DFT results

| Formula | System | Functional | Remark | Result |
|---|---|---|---|---|
| gaseous GeO(OH) | name: hydroxooxogermanium | ωB97M-V//ωB97X-D3(BJ) | - | O 2p share of the extra electron's orbital in the relaxed anion 70 %; Ge 4s share of the extra electron's orbital in the relaxed anion 14 %; Ge 4p share of the extra electron's orbital in the relaxed anion 9 %; share of the extra electron's orbital in the relaxed anion that lies outside the free atoms' occupied shells 4 %; root-mean-square radius of the extra electron's orbital in the relaxed anion 1.7 Å |
| gaseous MnOCl | name: chlorooxomanganese | ωB97M-V//ωB97X-D3(BJ) | - | O 2p share of the extra electron's orbital in the relaxed anion 82 %; Mn 3d share of the extra electron's orbital in the relaxed anion 10 %; share of the extra electron's orbital in the relaxed anion that lies outside the free atoms' occupied shells 7 %; root-mean-square radius of the extra electron's orbital in the relaxed anion 1.3 Å |
| gaseous SnOF | name: fluorooxotin | ωB97M-V//ωB97X-D3(BJ) | - | O 2p share of the extra electron's orbital in the relaxed anion 76 %; Sn 5s share of the extra electron's orbital in the relaxed anion 9 %; Sn 5p share of the extra electron's orbital in the relaxed anion 7 %; share of the extra electron's orbital in the relaxed anion that lies outside the free atoms' occupied shells 4 %; root-mean-square radius of the extra electron's orbital in the relaxed anion 1.6 Å |
| gaseous CuO2 | name: copper dioxide | ωB97M-V//ωB97X-D3(BJ) | - | O 2p share of the extra electron's orbital in the relaxed anion 93 %; share of the extra electron's orbital in the relaxed anion that lies outside the free atoms' occupied shells 4 %; root-mean-square radius of the extra electron's orbital in the relaxed anion 1.4 Å |
| gaseous IrO3 | name: iridium trioxide | ωB97M-V//ωB97X-D3(BJ) | - | O 2p share of the extra electron's orbital in the relaxed anion 59 %; Ir 5d share of the extra electron's orbital in the relaxed anion 40 %; root-mean-square radius of the extra electron's orbital in the relaxed anion 1.4 Å |
| gaseous CoO2 | name: cobalt dioxide | ωB97M-V//ωB97X-D3(BJ) | - | O 2p share of the extra electron's orbital in the relaxed anion 90 %; Co 3d share of the extra electron's orbital in the relaxed anion 8 %; root-mean-square radius of the extra electron's orbital in the relaxed anion 1.1 Å |
| gaseous MnOF2 | name: difluorooxomanganese | ωB97M-V//ωB97X-D3(BJ) | - | O 2p share of the extra electron's orbital in the relaxed anion 41 %; Mn 3d share of the extra electron's orbital in the relaxed anion 37 %; F 2p share of the extra electron's orbital in the relaxed anion 11 %; Mn 4s share of the extra electron's orbital in the relaxed anion 8 %; root-mean-square radius of the extra electron's orbital in the relaxed anion 1.4 Å |
| gaseous ClO3F | name: fluorotrioxochlorine | ωB97M-V//ωB97X-D3(BJ) | - | O 2p share of the extra electron's orbital in the relaxed anion 61 %; Cl 3p share of the extra electron's orbital in the relaxed anion 15 %; Cl 3s share of the extra electron's orbital in the relaxed anion 11 %; F 2p share of the extra electron's orbital in the relaxed anion 8 %; share of the extra electron's orbital in the relaxed anion that lies outside the free atoms' occupied shells 5 %; root-mean-square radius of the extra electron's orbital in the relaxed anion 1.6 Å |
| gaseous AsOCl2 | name: dichlorooxoarsenic | ωB97M-V//ωB97X-D3(BJ) | - | O 2p share of the extra electron's orbital in the relaxed anion 47 %; Cl 3p share of the extra electron's orbital in the relaxed anion 29 %; As 4s share of the extra electron's orbital in the relaxed anion 12 %; As 4p share of the extra electron's orbital in the relaxed anion 10 %; root-mean-square radius of the extra electron's orbital in the relaxed anion 2.0 Å |
| gaseous PO2H | name: hydridodioxophosphorus | ωB97M-V//ωB97X-D3(BJ) | - | O 2p share of the extra electron's orbital in the relaxed anion 37 %; P 3p share of the extra electron's orbital in the relaxed anion 30 %; P 3s share of the extra electron's orbital in the relaxed anion 14 %; H 1s share of the extra electron's orbital in the relaxed anion 9 %; share of the extra electron's orbital in the relaxed anion that lies outside the free atoms' occupied shells 9 %; root-mean-square radius of the extra electron's orbital in the relaxed anion 1.7 Å |
| gaseous OCH2CF3 | name: 2,2,2-trifluoroethoxyl radical | ωB97M-V//ωB97X-D3(BJ) | - | O 2p share of the extra electron's orbital in the relaxed anion 82 %; H 1s share of the extra electron's orbital in the relaxed anion 15 %; root-mean-square radius of the extra electron's orbital in the relaxed anion 1.3 Å |
| gaseous CO2 | name: carbon dioxide | ωB97M-V//ωB97X-D3(BJ) | the ion is at best metastable | O 2p share of the extra electron's orbital in the relaxed anion 37 %; C 2p share of the extra electron's orbital in the relaxed anion 23 %; C 2s share of the extra electron's orbital in the relaxed anion 20 %; share of the extra electron's orbital in the relaxed anion that lies outside the free atoms' occupied shells 20 %; root-mean-square radius of the extra electron's orbital in the relaxed anion 1.8 Å |
| gaseous SiF3O | name: trifluorosiloxy radical | ωB97M-V//ωB97X-D3(BJ) | - | O 2p share of the extra electron's orbital in the relaxed anion 87 %; Si 3p share of the extra electron's orbital in the relaxed anion 6 %; F 2p share of the extra electron's orbital in the relaxed anion 5 %; root-mean-square radius of the extra electron's orbital in the relaxed anion 1.1 Å |
| gaseous CdO | name: cadmium monoxide | ωB97M-V//ωB97X-D3(BJ) | - | O 2p share of the extra electron's orbital in the relaxed anion 94 %; share of the extra electron's orbital in the relaxed anion that lies outside the free atoms' occupied shells 5 %; root-mean-square radius of the extra electron's orbital in the relaxed anion 1.1 Å |
| gaseous GaO2 | name: gallium dioxide | ωB97M-V//ωB97X-D3(BJ) | - | O 2p share of the extra electron's orbital in the relaxed anion 95 %; root-mean-square radius of the extra electron's orbital in the relaxed anion 1.6 Å |
| gaseous CHF2O | name: difluoromethoxy radical | ωB97M-V//ωB97X-D3(BJ) | - | O 2p share of the extra electron's orbital in the relaxed anion 74 %; H 1s share of the extra electron's orbital in the relaxed anion 12 %; F 2p share of the extra electron's orbital in the relaxed anion 10 %; root-mean-square radius of the extra electron's orbital in the relaxed anion 1.3 Å |